DFT results

Q: What does PET-MAD-S 1.6+D3(BJ) (machine-learned potential) give for Na8SF6 (R-3) (remark: without LO-TO splitting)?
A: The highest-frequency Γ mode without LO–TO splitting is 348 cm⁻¹.

Task: estimate the PET-OMat-S (machine-learned potential) result for Sr2AgCd (P21/m) (remark: without LO-TO splitting).
Answer: highest-frequency Γ mode without LO–TO splitting 112 cm⁻¹

Task: estimate the PET-MAD-S 1.6 (machine-learned potential) result for In3GaAl2Sb6 (Pmm2) (remark: without LO-TO splitting).
Answer: highest-frequency Γ mode without LO–TO splitting 304 cm⁻¹

Task: estimate the PET-OMat-S (machine-learned potential) result for WTaPd4 (P4/mmm) (remark: without LO-TO splitting).
Answer: highest-frequency Γ mode without LO–TO splitting 202 cm⁻¹

Task: estimate the HSE06 result for Lu4AlSiNO8 (P21/c) (remark: without LO-TO splitting).
Answer: highest-frequency Γ mode without LO–TO splitting 1062 cm⁻¹

Task: estimate the PBEsol result for LuScSi2 (Amm2) (remark: without LO-TO splitting).
Answer: highest-frequency Γ mode without LO–TO splitting 386 cm⁻¹

Q: What does PBEsol give for AuPd4Sb (R-3m) (remark: without LO-TO splitting)?
A: The highest-frequency Γ mode without LO–TO splitting is 220 cm⁻¹.

Q: What does LDA give for AuInS2 (P42/m) (remark: doubtful: it relaxed to a cell whose proportions differ from the given one's by over 8%; without LO-TO splitting)?
A: The highest-frequency Γ mode without LO–TO splitting is 354 cm⁻¹.

Task: estimate the SevenNet-l3i5 (machine-learned potential) result for NaGaSbH (P63mc) (remark: without LO-TO splitting).
Answer: highest-frequency Γ mode without LO–TO splitting 1235 cm⁻¹

Q: What does PBEsol give for LaAlSe3 (Pm-3m) (remark: without LO-TO splitting)?
A: The highest-frequency Γ mode without LO–TO splitting is 321 cm⁻¹.

Task: estimate the PBEsol result for MgCdZnSe3 (Imm2) (remark: without LO-TO splitting).
Answer: highest-frequency Γ mode without LO–TO splitting 306 cm⁻¹

Task: estimate the PBEsol+D3(BJ) result for ordered Cd0.5Hg0.5S0.5Se0.5 (P3m1) (-1.6% biaxial strain in the (0001) plane) (remark: without LO-TO splitting).
Answer: highest-frequency Γ mode without LO–TO splitting 280 cm⁻¹